Crystal; Case; Method; Remark; Defect energy offset between the two domains, magnitude [eV]
Sr in place of Hf paired with a vacancy of O at the 180° domain wall on (100) in polar orthorhombic (Pca21) Hf0.5Zr0.5O2; with the tetragonal pattern reversed and the polar layers in register, cations ordered in planes that alternate along c, charge 0, defect at (0, 0, 0) and (0.25, -0.25, 0.25) of the non-polar parent's cell, 3-fold O site, one defect per 51 Å² of wall; LDA on r2SCAN+rVV10 geometries; not checked against measurements; 0.005